First-principles data

At the HISS + one-dimensional multiphonon theory with HSE06 coupling level, a tantalum-on-hafnium substitution in o-HfO2 (space group Pca2_1, orthorhombic) (μ_tot(q = +1) = 0 μB, μ_tot(q = 0) = 1 μB) (remark: other routes probably dominate; near or past the s-wave limit, so it only shows fast capture; such values missed their lab check badly, and real capture can be far faster) shows a direct multiphonon capture cross-section at 300 K (electron capture at charge +1) of 1.2e-15 cm².

At the DD-r2SCAN + one-dimensional multiphonon theory with HSE06 coupling level, a complex of a boron-on-silicon substitution and hydrogen at an interstitial site in beta-Si3N4 (μ_tot(q = 0) = 0 μB, μ_tot(q = -1) = 1 μB, q = -1 in a metastable atomic configuration) (remark: it has rearranged away from the named sites; one charge is never the lowest (negative U); one vibration describes it poorly; such values missed their lab check badly, and real capture can be far faster) shows a direct multiphonon capture cross-section at 300 K (electron capture at charge 0) of 9.3e-15 cm².

According to r2SCAN + one-dimensional multiphonon theory with HSE06 coupling, a complex of substitutional germanium and the vacancy in Si (μ_tot(q = 0) = 0 μB, μ_tot(q = -1) = 1 μB, q = -1 in a metastable atomic configuration) (remark: the spin is unsure; the carrier changes its orbital on the way; from an extrapolated curve; such values missed their lab check badly, and real capture can be far faster) has a direct multiphonon capture cross-section at 300 K (electron capture at charge 0) of 2.4e-15 cm².

At the DD-r2SCAN + one-dimensional multiphonon theory with HSE06 coupling level, Mo on Zr's site in monoclinic ZrO2 (space group P21/c) (net spin 2 μB at charge 0 and 3 μB at charge -1) (remark: from an extrapolated curve; such values missed their lab check badly, and real capture can be far faster) shows a direct multiphonon capture cross-section at 300 K (electron capture at charge 0) of 3.8e-16 cm².

At the HISS + one-dimensional multiphonon theory with HSE06 coupling level, a selenium-on-oxygen substitution in InGaZnO4 (space group P2/m, monoclinic) (ordered-cation model, O site with local environment Ga×1, In×3, mean 2.15 Å, N↑ − N↓ equivalent to 0 μB at q = +4 and 1 μB at q = +3) (remark: it has rearranged away from the named sites; one charge is never the lowest (negative U); an unsure charge correction; from an extrapolated curve; other routes probably dominate; such values missed their lab check badly, and real capture can be far faster) shows a direct multiphonon capture cross-section at 300 K (electron capture at charge +4) of 1.6e-15 cm².

At the DD-r2SCAN + one-dimensional multiphonon theory with HSE06 coupling level, Si on N's site in wurtzite GaN (space group P63mc) (net spin 0 μB at charge +5 and 1 μB at charge +4) (remark: it has rearranged away from the named sites; one charge is never the lowest (negative U); the same atoms are lower as another defect; an unsure charge correction; the carrier changes its orbital on the way; from an extrapolated curve; other routes probably dominate; such values missed their lab check badly, and real capture can be far faster) shows a direct multiphonon capture cross-section at 300 K (electron capture at charge +5) of 1.3e-23 cm².

According to HSE06 + one-dimensional multiphonon theory, N on O's site in beta-Ga2O3 (space group C2/m) (on the O site with 4 Ga neighbours at a mean 2.01 Å, net spin 1 μB at charge 0 and 0 μB at charge -1, in a metastable form at charge 0) (remark: the host also self-traps holes; from an extrapolated curve; near or past the s-wave limit, so it only shows fast capture; such values missed their lab check badly, and real capture can be far faster) has a direct multiphonon capture cross-section at 300 K (hole capture at charge -1) of 7.4e-14 cm², a direct multiphonon capture cross-section at 150 K (hole capture at charge -1) of 1.1e-13 cm², a direct multiphonon capture cross-section at 450 K (hole capture at charge -1) of 6.7e-14 cm², a direct multiphonon capture coefficient at 300 K (hole capture at charge -1) of 4.5e-07 cm³/s and an activation energy of the capture cross-section near 300 K (hole capture at charge -1) of -0.01 eV.

According to r2SCAN + one-dimensional multiphonon theory with HSE06 coupling, a complex of a phosphorus-on-silicon substitution and hydrogen at an interstitial site in 4H-SiC (space group P6_3mc, hexagonal) (at the h site of Si, total magnetic moment 1 μ_B for q = +1 and 0 μ_B for q = 0, metastable configuration for q = +1) (remark: one charge is never the lowest (negative U); the carrier changes its orbital on the way; such values missed their lab check badly, and real capture can be far faster) has a direct multiphonon capture cross-section at 300 K (hole capture at charge 0) of 1.1e-16 cm².

At the r2SCAN + one-dimensional multiphonon theory with HSE06 coupling level, an osmium-on-silicon substitution in low quartz (SiO2) (μ_tot(q = 0) = 0 μB, μ_tot(q = -1) = 1 μB, q = -1 in a metastable atomic configuration) (remark: the spin is unsure; a lower electronic state was found; the carrier changes its orbital on the way; a real capture probably passes through an excited state; from an extrapolated curve; other routes probably dominate; such values missed their lab check badly, and real capture can be far faster) shows a direct multiphonon capture cross-section at 300 K (hole capture at charge -1) of 3e-22 cm².